Relaxed structures from a DFT study of Bi on Co's site at the basal ⟨a⟩ edge dislocation in Co (P63/mmc)

They can include metastable forms and reference structures, such as a clean host or a free molecule. Learned potentials proposed many of the starting structures, and made any amorphous part.

The defect in the dipole's cell (BiCo743, net moment 1231.5 μB), relaxed in RPBE with the first 500 atoms held:
744
Lattice="39.1538 0 0 0.0682 24.4975 2.1788 0 0 8.7151" pbc="T T T"
Co 9.427 5.296 0.511
Co 12.111 5.293 0.528
Co 4.012 5.225 0.642
Co 6.728 5.303 0.561
Co 14.832 5.261 0.603
Co 19.924 0.987 0.742
Co 38.115 0.956 0.746
Co 1.569 1.085 0.725
Co 17.309 1.12 0.718
Co 4.181 1.202 0.7
Co 14.694 1.227 0.691
Co 6.795 1.272 0.68
Co 9.428 1.291 0.673
Co 12.07 1.279 0.676
Co 25.227 4.828 0.71
Co 27.77 4.785 0.712
Co 30.311 4.782 0.713
Co 32.853 4.818 0.712
Co 22.678 4.904 0.705
Co 35.397 4.888 0.71
Co 20.113 5.01 0.694
Co 37.952 4.985 0.704
Co 1.378 5.101 0.686
Co 17.511 5.135 0.667
Co 27.724 0.73 0.791
Co 30.327 0.726 0.792
Co 25.126 0.775 0.777
Co 32.924 0.762 0.779
Co 35.516 0.841 0.763
Co 22.529 0.862 0.76
Co 5.88 9.446 0.857
Co 10.704 9.447 0.927
Co 8.297 9.457 0.914
Co 13.114 9.45 0.887
Co 8.098 3.301 1.234
Co 10.758 3.294 1.22
Co 2.815 3.167 1.345
Co 16.056 3.208 1.316
Co 5.452 3.277 1.287
Co 13.414 3.287 1.257
Co 29.032 2.748 1.447
Co 23.881 2.838 1.432
Co 26.457 2.773 1.443
Co 31.605 2.765 1.446
Co 34.178 2.823 1.438
Co 21.295 2.939 1.408
Co 36.756 2.914 1.421
Co 0.197 3.033 1.391
Co 18.688 3.068 1.37
Co 31.555 6.834 1.409
Co 34.058 6.886 1.416
Co 36.555 6.968 1.428
Co 39.034 7.077 1.449
Co 36.426 11.074 1.426
Co 36.335 15.195 1.408
Co 19.091 7.109 1.463
Co 2.326 7.209 1.496
Co 16.668 7.256 1.538
Co 38.873 11.199 1.466
Co 2.159 11.333 1.507
Co 38.774 15.333 1.453
Co 2.073 15.455 1.482
Co 4.541 15.55 1.504
Co 7.018 15.61 1.521
Co 9.498 15.634 1.53
Co 11.977 15.621 1.527
Co 14.454 15.571 1.511
Co 4.726 7.351 1.606
Co 4.603 11.448 1.552
Co 7.053 11.51 1.598
Co 9.497 11.519 1.625
Co 11.937 11.513 1.614
Co 14.385 11.471 1.573
Co 7.105 7.394 1.748
Co 14.284 7.38 1.679
Co 9.499 7.357 1.81
Co 11.901 7.366 1.789
Co 8.084 5.301 2.708
Co 10.768 5.293 2.689
Co 13.466 5.29 2.739
Co 2.685 5.163 2.847
Co 16.184 5.202 2.819
Co 5.364 5.279 2.782
Co 34.017 8.931 2.846
Co 36.408 13.135 2.837
Co 36.248 17.255 2.838
Co 23.828 0.813 2.948
Co 21.228 0.921 2.93
Co 36.815 0.895 2.934
Co 0.264 1.021 2.915
Co 2.875 1.147 2.892
Co 18.617 1.054 2.909
Co 5.487 1.244 2.867
Co 16.001 1.18 2.883
Co 8.109 1.286 2.854
Co 10.75 1.288 2.852
Co 13.384 1.26 2.861
Co 26.499 4.802 2.89
Co 29.041 4.779 2.891
Co 31.582 4.795 2.891
Co 34.124 4.849 2.89
Co 23.953 4.862 2.887
Co 36.673 4.933 2.886
Co 0.084 5.042 2.875
Co 21.398 4.954 2.88
Co 18.818 5.07 2.862
Co 36.488 9.019 2.867
Co 38.945 9.135 2.894
Co 2.234 9.27 2.934
Co 38.848 13.268 2.879
Co 2.138 13.397 2.919
Co 38.682 17.392 2.898
Co 2 17.507 2.923
Co 4.494 17.596 2.936
Co 14.507 17.618 2.94
Co 6.996 17.656 2.944
Co 9.501 17.681 2.947
Co 12.005 17.668 2.946
Co 1.774 21.559 2.94
Co 17.234 21.588 2.938
Co 4.356 21.657 2.92
Co 6.929 21.723 2.91
Co 12.077 21.736 2.91
Co 14.652 21.68 2.919
Co 9.502 21.751 2.907
Co 26.424 0.747 2.964
Co 29.026 0.724 2.973
Co 31.626 0.739 2.966
Co 34.22 0.796 2.95
Co 16.754 9.315 2.956
Co 4.665 9.403 2.997
Co 14.325 9.43 3.032
Co 4.591 13.5 2.958
Co 14.402 13.522 2.971
Co 7.047 13.562 2.987
Co 9.499 13.581 2.998
Co 11.949 13.57 2.994
Co 35.703 21.3 3.024
Co 38.328 21.434 2.974
Co 9.501 9.449 3.107
Co 7.091 9.462 3.068
Co 11.908 9.45 3.091
Co 6.774 3.299 3.437
Co 9.428 3.297 3.399
Co 12.088 3.293 3.412
Co 1.503 3.099 3.549
Co 17.375 3.14 3.523
Co 4.133 3.23 3.496
Co 14.736 3.26 3.465
Co 25.169 2.801 3.617
Co 27.744 2.755 3.625
Co 30.319 2.752 3.626
Co 32.892 2.789 3.622
Co 22.59 2.884 3.6
Co 35.466 2.864 3.609
Co 19.995 3.001 3.57
Co 38.051 2.971 3.586
Co 32.807 6.855 3.591
Co 35.308 6.923 3.6
Co 37.798 7.02 3.615
Co 1.109 7.141 3.646
Co 35.2 11.022 3.585
Co 37.65 11.134 3.625
Co 37.553 15.265 3.612
Co 0.845 15.397 3.647
Co 3.142 19.59 3.646
Co 15.861 19.616 3.647
Co 5.689 19.667 3.643
Co 8.231 19.712 3.642
Co 10.772 19.718 3.642
Co 13.314 19.685 3.644
Co 36.955 23.383 3.635
Co 0.411 23.512 3.613
Co 18.601 23.545 3.607
Co 3.012 23.633 3.595
Co 5.606 23.722 3.579
Co 13.402 23.739 3.573
Co 15.998 23.662 3.589
Co 8.2 23.768 3.565
Co 10.802 23.773 3.561
Co 17.873 7.18 3.671
Co 3.531 7.281 3.721
Co 0.939 11.266 3.665
Co 3.38 11.396 3.708
Co 15.61 11.429 3.727
Co 3.305 15.506 3.672
Co 5.779 15.585 3.692
Co 8.258 15.627 3.706
Co 10.738 15.632 3.709
Co 13.216 15.601 3.699
Co 37.147 19.369 3.677
Co 0.583 19.487 3.654
Co 31.726 23.219 3.678
Co 34.343 23.275 3.661
Co 15.473 7.331 3.782
Co 5.828 11.487 3.755
Co 8.277 11.519 3.794
Co 10.717 11.517 3.803
Co 13.16 11.499 3.775
Co 5.916 7.396 3.861
Co 13.095 7.382 3.925
Co 8.299 7.373 3.97
Co 10.701 7.354 3.988
Co 6.728 5.302 4.919
Co 9.427 5.296 4.868
Co 12.111 5.294 4.886
Co 14.694 1.227 5.049
Co 6.795 1.272 5.037
Co 9.428 1.291 5.031
Co 12.07 1.279 5.034
Co 1.378 5.101 5.043
Co 17.511 5.135 5.024
Co 4.011 5.226 4.999
Co 14.831 5.261 4.96
Co 35.254 8.971 5.035
Co 37.628 13.2 5.037
Co 27.724 0.73 5.149
Co 25.126 0.775 5.135
Co 32.924 0.762 5.137
Co 35.516 0.841 5.121
Co 22.529 0.862 5.118
Co 19.924 0.987 5.099
Co 38.115 0.956 5.104
Co 1.569 1.085 5.083
Co 17.309 1.12 5.075
Co 4.181 1.202 5.058
Co 25.227 4.828 5.067
Co 27.77 4.785 5.07
Co 30.311 4.782 5.07
Co 32.853 4.818 5.07
Co 22.678 4.904 5.063
Co 35.397 4.888 5.068
Co 20.113 5.01 5.052
Co 37.952 4.985 5.061
Co 37.719 9.074 5.058
Co 1.014 9.201 5.09
Co 3.45 9.34 5.14
Co 0.915 13.334 5.078
Co 3.363 13.453 5.117
Co 37.459 17.326 5.054
Co 0.76 17.452 5.092
Co 3.245 17.555 5.109
Co 5.744 17.63 5.119
Co 13.257 17.647 5.123
Co 8.248 17.673 5.125
Co 10.753 17.679 5.126
Co 0.477 21.499 5.134
Co 3.067 21.612 5.108
Co 15.941 21.639 5.106
Co 5.642 21.695 5.093
Co 8.215 21.742 5.087
Co 10.789 21.749 5.087
Co 13.364 21.713 5.092
Co 30.327 0.726 5.15
Co 5.88 9.446 5.214
Co 15.539 9.382 5.171
Co 13.114 9.45 5.245
Co 5.819 13.536 5.153
Co 8.274 13.576 5.174
Co 10.724 13.579 5.176
Co 13.175 13.552 5.164
Co 34.384 21.243 5.232
Co 37.018 21.367 5.176
Co 10.704 9.447 5.285
Co 8.297 9.457 5.272
Co 5.452 3.278 5.645
Co 8.099 3.301 5.591
Co 10.759 3.294 5.577
Co 13.414 3.287 5.615
Co 0.197 3.033 5.748
Co 18.688 3.068 5.727
Co 2.815 3.167 5.703
Co 16.056 3.208 5.674
Co 6.902 23.75 5.75
Co 9.5 23.775 5.739
Co 12.103 23.761 5.744
Co 29.031 2.748 5.805
Co 23.881 2.838 5.789
Co 26.457 2.773 5.801
Co 31.605 2.765 5.803
Co 34.178 2.823 5.795
Co 21.295 2.939 5.766
Co 36.756 2.914 5.778
Co 31.555 6.834 5.767
Co 34.058 6.886 5.774
Co 36.555 6.968 5.786
Co 19.091 7.109 5.82
Co 39.034 7.077 5.806
Co 36.426 11.074 5.784
Co 38.873 11.199 5.823
Co 36.335 15.195 5.766
Co 38.774 15.333 5.81
Co 2.073 15.455 5.839
Co 38.447 19.429 5.842
Co 1.865 19.542 5.828
Co 4.416 19.633 5.823
Co 6.96 19.694 5.821
Co 9.501 19.72 5.82
Co 12.043 19.706 5.822
Co 14.587 19.655 5.824
Co 33.036 23.24 5.85
Co 35.649 23.324 5.827
Co 38.261 23.447 5.803
Co 19.906 23.478 5.797
Co 1.712 23.575 5.783
Co 17.298 23.608 5.777
Co 4.309 23.683 5.766
Co 14.7 23.706 5.76
Co 2.326 7.209 5.854
Co 16.668 7.256 5.895
Co 2.159 11.333 5.865
Co 4.603 11.448 5.91
Co 14.385 11.471 5.93
Co 4.541 15.55 5.861
Co 7.018 15.61 5.879
Co 9.498 15.634 5.888
Co 11.977 15.621 5.884
Co 14.454 15.571 5.869
Co 35.831 19.305 5.878
Co 4.726 7.352 5.964
Co 14.284 7.38 6.036
Co 7.053 11.51 5.956
Co 9.497 11.519 5.982
Co 11.937 11.513 5.972
Co 7.105 7.393 6.106
Co 11.901 7.366 6.147
Co 9.498 7.357 6.167
Co 10.768 5.293 7.047
Co 5.364 5.28 7.14
Co 8.084 5.301 7.065
Co 13.467 5.29 7.097
Co 2.875 1.147 7.249
Co 5.487 1.244 7.225
Co 16.001 1.18 7.24
Co 8.109 1.286 7.211
Co 10.75 1.288 7.21
Co 13.385 1.26 7.218
Co 26.499 4.802 7.247
Co 29.041 4.779 7.249
Co 31.582 4.795 7.249
Co 34.124 4.849 7.248
Co 23.953 4.862 7.244
Co 36.673 4.933 7.244
Co 0.084 5.042 7.233
Co 21.398 4.954 7.237
Co 18.818 5.07 7.22
Co 2.685 5.163 7.205
Co 16.184 5.202 7.176
Co 34.017 8.931 7.204
Co 36.488 9.019 7.225
Co 36.408 13.135 7.194
Co 38.848 13.268 7.237
Co 36.248 17.255 7.195
Co 26.424 0.747 7.322
Co 29.026 0.724 7.33
Co 31.626 0.739 7.323
Co 23.828 0.813 7.305
Co 34.22 0.796 7.308
Co 21.228 0.921 7.288
Co 36.815 0.895 7.292
Co 0.264 1.021 7.273
Co 18.617 1.054 7.266
Co 38.945 9.135 7.252
Co 2.234 9.27 7.291
Co 16.754 9.314 7.314
Co 2.138 13.397 7.276
Co 4.591 13.5 7.315
Co 14.402 13.522 7.328
Co 7.047 13.562 7.345
Co 38.682 17.392 7.256
Co 2 17.507 7.28
Co 4.494 17.596 7.293
Co 14.507 17.618 7.297
Co 6.996 17.656 7.302
Co 9.501 17.681 7.305
Co 12.005 17.668 7.304
Co 38.328 21.434 7.332
Co 1.774 21.558 7.298
Co 17.234 21.588 7.296
Co 4.356 21.658 7.278
Co 6.929 21.723 7.268
Co 12.077 21.736 7.267
Co 14.652 21.68 7.276
Co 9.502 21.751 7.265
Co 4.665 9.403 7.354
Co 14.325 9.43 7.389
Co 7.091 9.461 7.426
Co 11.908 9.45 7.449
Co 9.499 13.581 7.356
Co 11.949 13.57 7.351
Co 35.703 21.3 7.382
Co 9.501 9.449 7.464
Co 6.773 3.299 7.794
Co 9.428 3.296 7.756
Co 12.088 3.293 7.769
Co 14.736 3.26 7.823
Co 19.995 3.001 7.927
Co 38.051 2.971 7.944
Co 1.503 3.099 7.906
Co 17.375 3.14 7.881
Co 4.133 3.23 7.853
Co 32.807 6.855 7.948
Co 35.2 11.022 7.943
Co 5.605 23.722 7.937
Co 13.402 23.739 7.93
Co 15.998 23.662 7.947
Co 8.2 23.768 7.922
Co 10.802 23.773 7.919
Co 25.169 2.801 7.975
Co 27.744 2.755 7.982
Co 30.319 2.752 7.983
Co 32.892 2.789 7.979
Co 22.59 2.884 7.958
Co 35.466 2.864 7.967
Co 35.308 6.923 7.958
Co 37.798 7.02 7.973
Co 1.109 7.141 8.003
Co 17.873 7.18 8.028
Co 37.65 11.134 7.982
Co 0.939 11.266 8.022
Co 37.553 15.265 7.969
Co 0.845 15.397 8.005
Co 3.305 15.506 8.03
Co 5.779 15.585 8.049
Co 37.147 19.368 8.035
Co 0.583 19.487 8.012
Co 3.142 19.59 8.003
Co 15.861 19.616 8.005
Co 5.689 19.667 8
Co 8.231 19.712 7.999
Co 10.772 19.718 8
Co 13.314 19.685 8.001
Co 31.726 23.219 8.035
Co 34.343 23.275 8.018
Co 36.955 23.383 7.993
Co 0.411 23.512 7.971
Co 18.601 23.545 7.965
Co 3.012 23.633 7.953
Co 3.531 7.281 8.078
Co 15.473 7.33 8.139
Co 3.38 11.396 8.066
Co 15.61 11.429 8.085
Co 5.828 11.487 8.112
Co 13.16 11.5 8.132
Co 8.258 15.627 8.063
Co 10.738 15.632 8.067
Co 13.216 15.601 8.056
Co 5.916 7.397 8.218
Co 8.276 11.519 8.152
Co 10.717 11.517 8.16
Co 8.298 7.372 8.327
Co 10.701 7.354 8.346
Co 13.095 7.382 8.282
Co 35.254 8.971 9.392
Co 37.719 9.074 9.416
Co 1.014 9.201 9.448
Co 37.628 13.2 9.395
Co 0.915 13.334 9.435
Co 37.459 17.326 9.411
Co 0.76 17.452 9.449
Co 5.642 21.695 9.45
Co 8.215 21.742 9.444
Co 10.789 21.749 9.444
Co 13.364 21.713 9.449
Co 3.45 9.34 9.498
Co 15.539 9.382 9.529
Co 3.363 13.453 9.475
Co 5.819 13.536 9.511
Co 8.274 13.576 9.531
Co 10.724 13.579 9.534
Co 13.175 13.551 9.521
Co 3.245 17.555 9.466
Co 5.744 17.63 9.477
Co 13.257 17.647 9.48
Co 8.248 17.673 9.482
Co 10.753 17.679 9.484
Co 37.018 21.367 9.533
Co 0.477 21.499 9.492
Co 3.066 21.612 9.465
Co 15.941 21.639 9.463
Co 34.384 21.243 9.589
Co 1.712 23.575 10.14
Co 17.298 23.608 10.134
Co 4.309 23.683 10.124
Co 6.902 23.75 10.108
Co 14.7 23.706 10.117
Co 9.5 23.776 10.097
Co 12.103 23.761 10.102
Co 35.831 19.305 10.236
Co 38.447 19.429 10.2
Co 1.865 19.542 10.185
Co 4.416 19.632 10.18
Co 6.96 19.694 10.178
Co 9.501 19.72 10.178
Co 12.043 19.706 10.179
Co 14.587 19.655 10.181
Co 33.036 23.24 10.207
Co 35.649 23.324 10.184
Co 38.261 23.447 10.16
Co 19.906 23.478 10.154
Co 26.548 6.834 1.408
Co 29.052 6.813 1.407
Co 24.045 6.891 1.415
Co 21.554 6.982 1.431
Co 26.619 10.908 1.352
Co 29.07 10.908 1.357
Co 31.521 10.925 1.362
Co 24.158 10.965 1.379
Co 33.974 10.978 1.388
Co 21.706 11.082 1.433
Co 21.773 15.205 1.4
Co 19.264 11.224 1.477
Co 16.828 11.368 1.524
Co 19.35 15.359 1.453
Co 16.91 15.484 1.487
Co 29.094 17.148 2.529
Co 26.709 17.3 2.527
Co 31.49 17.119 2.573
Co 26.673 12.86 2.73
Co 29.095 12.968 2.729
Co 31.529 12.977 2.743
Co 33.863 17.121 2.706
Co 24.231 17.328 2.658
Co 24.1 8.926 2.848
Co 26.585 8.869 2.831
Co 29.065 8.854 2.821
Co 31.542 8.876 2.829
Co 24.129 12.916 2.773
Co 33.97 13.028 2.787
Co 21.708 13.139 2.838
Co 21.859 17.263 2.829
Co 21.632 9.026 2.869
Co 19.185 9.162 2.903
Co 19.277 13.29 2.88
Co 16.844 13.426 2.927
Co 19.443 17.42 2.892
Co 16.987 17.536 2.923
Co 22.456 21.334 3.031
Co 19.834 21.463 2.977
Co 27.777 21.237 3.13
Co 30.42 21.201 3.124
Co 33.066 21.208 3.08
Co 25.101 21.262 3.093
Co 30.323 15.042 3.424
Co 27.994 15.053 3.413
Co 27.854 10.898 3.543
Co 30.298 10.912 3.536
Co 32.716 15.041 3.478
Bi 25.452 15.088 3.482
Co 27.8 6.819 3.587
Co 30.305 6.818 3.587
Co 22.796 6.933 3.602
Co 25.295 6.858 3.591
Co 20.316 7.04 3.623
Co 25.386 10.922 3.558
Co 32.748 10.946 3.553
Co 22.919 11.008 3.598
Co 20.479 11.149 3.634
Co 22.893 15.146 3.562
Co 35.128 15.126 3.555
Co 20.544 15.283 3.612
Co 21.21 23.413 3.633
Co 18.045 11.299 3.68
Co 18.122 15.426 3.653
Co 15.68 15.532 3.68
Co 34.493 19.245 3.73
Co 21.011 19.397 3.685
Co 18.42 19.519 3.659
Co 26.456 23.241 3.675
Co 29.1 23.218 3.685
Co 23.825 23.308 3.658
Co 29.081 19.205 3.844
Co 31.77 19.196 3.808
Co 23.674 19.323 3.783
Co 26.404 19.295 3.808
Co 27.86 17.132 4.721
Co 30.274 17.135 4.719
Co 32.667 17.1 4.809
Co 27.853 12.981 4.917
Co 30.298 12.973 4.91
Co 32.743 12.996 4.943
Co 23.079 17.188 4.947
Co 25.462 17.336 4.871
Co 25.342 8.893 5.024
Co 27.822 8.856 5.006
Co 30.3 8.865 5.003
Co 32.779 8.899 5.016
Co 22.867 8.967 5.04
Co 25.398 12.883 5.019
Co 22.949 13.086 4.999
Co 35.19 13.074 4.991
Co 20.503 13.215 5.037
Co 35.049 17.184 4.959
Co 20.67 17.352 5.042
Co 20.409 9.094 5.064
Co 17.968 9.238 5.106
Co 18.066 13.364 5.084
Co 15.624 13.479 5.13
Co 18.225 17.482 5.091
Co 15.749 17.582 5.112
Co 18.533 21.529 5.135
Co 21.145 21.393 5.181
Co 26.439 21.244 5.307
Co 29.09 21.204 5.312
Co 31.746 21.197 5.284
Co 23.778 21.299 5.251
Co 29.099 15.048 5.595
Co 31.499 15.037 5.626
Co 26.624 10.912 5.735
Co 29.069 10.916 5.713
Co 31.52 10.927 5.72
Co 33.974 10.979 5.746
Co 26.708 15.045 5.726
Co 33.912 15.071 5.693
Co 26.548 6.835 5.768
Co 29.053 6.813 5.766
Co 24.045 6.892 5.775
Co 21.553 6.982 5.789
Co 24.148 10.964 5.763
Co 21.704 11.089 5.789
Co 19.264 11.226 5.836
Co 24.179 15.094 5.788
Co 21.77 15.21 5.761
Co 19.35 15.36 5.814
Co 16.91 15.483 5.846
Co 19.712 19.458 5.849
Co 17.138 19.571 5.831
Co 25.14 23.267 5.849
Co 22.513 23.357 5.826
Co 16.828 11.369 5.882
Co 33.135 19.203 5.947
Co 22.33 19.328 5.89
Co 27.78 23.225 5.859
Co 30.415 23.211 5.859
Co 27.736 19.205 6.014
Co 30.423 19.199 6.004
Co 25.022 19.311 6.006
Co 29.075 17.147 6.885
Co 31.478 17.117 6.929
Co 26.667 17.13 6.962
Co 26.636 12.983 7.131
Co 29.078 12.976 7.085
Co 31.52 12.98 7.101
Co 33.967 13.029 7.145
Co 33.858 17.12 7.062
Co 24.277 17.175 7.07
Co 24.104 8.931 7.214
Co 26.581 8.875 7.196
Co 29.061 8.861 7.181
Co 31.54 8.878 7.187
Co 21.636 9.032 7.228
Co 24.171 13.03 7.171
Co 21.723 13.146 7.192
Co 19.286 13.294 7.239
Co 21.879 17.275 7.172
Co 19.186 9.164 7.261
Co 16.847 13.427 7.285
Co 19.454 17.419 7.252
Co 16.991 17.535 7.281
Co 19.837 21.461 7.336
Co 33.068 21.209 7.437
Co 22.461 21.327 7.39
Co 27.765 21.212 7.486
Co 30.424 21.203 7.477
Co 25.11 21.257 7.476
Co 30.294 15.046 7.78
Co 32.702 15.042 7.832
Co 25.449 15.06 7.843
Co 27.892 15.053 7.794
Co 27.8 6.819 7.943
Co 30.304 6.819 7.944
Co 25.296 6.856 7.946
Co 27.847 10.915 7.896
Co 30.294 10.916 7.892
Co 32.746 10.947 7.909
Co 22.927 11.026 7.948
Co 25.388 10.953 7.916
Co 23.001 15.142 7.894
Co 35.124 15.126 7.911
Co 22.796 6.933 7.958
Co 20.317 7.042 7.98
Co 20.484 11.155 7.99
Co 18.047 11.3 8.037
Co 20.573 15.287 7.968
Co 18.135 15.426 8.009
Co 15.683 15.532 8.037
Co 21.019 19.393 8.048
Co 18.421 19.518 8.016
Co 26.462 23.242 8.03
Co 29.097 23.213 8.037
Co 23.824 23.303 8.015
Co 21.21 23.41 7.992
Co 34.492 19.244 8.088
Co 23.67 19.282 8.117
Co 26.414 19.22 8.184
Co 29.097 19.212 8.19
Co 31.776 19.196 8.161
Co 30.29 17.139 9.076
Co 27.888 17.165 9.076
Co 25.471 17.132 9.169
Co 32.675 17.101 9.165
Co 25.407 13.009 9.316
Co 27.865 12.975 9.272
Co 30.302 12.973 9.267
Co 32.746 12.996 9.299
Co 22.94 13.083 9.347
Co 35.191 13.074 9.348
Co 23.065 17.191 9.285
Co 35.052 17.183 9.316
Co 25.341 8.89 9.377
Co 27.827 8.857 9.362
Co 30.303 8.865 9.36
Co 32.781 8.899 9.373
Co 22.863 8.973 9.395
Co 20.407 9.095 9.42
Co 20.501 13.216 9.394
Co 18.065 13.363 9.44
Co 20.668 17.349 9.402
Co 18.224 17.482 9.447
Co 17.967 9.237 9.463
Co 15.623 13.479 9.486
Co 15.749 17.582 9.468
Co 21.149 21.387 9.542
Co 18.533 21.528 9.492
Co 31.748 21.199 9.64
Co 23.774 21.282 9.604
Co 26.448 21.244 9.652
Co 29.11 21.225 9.66
Co 24.184 15.107 9.949
Co 26.726 15.082 9.892
Co 31.506 15.037 9.98
Co 29.114 15.053 9.95
Co 33.914 15.071 10.05
Co 19.714 19.458 10.205
Co 17.138 19.572 10.188
Co 27.781 23.227 10.216
Co 30.419 23.216 10.219
Co 25.14 23.266 10.2
Co 22.518 23.354 10.183
Co 33.132 19.203 10.308
Co 22.352 19.318 10.264
Co 25.075 19.291 10.294
Co 30.436 19.205 10.366
Co 27.78 19.255 10.354
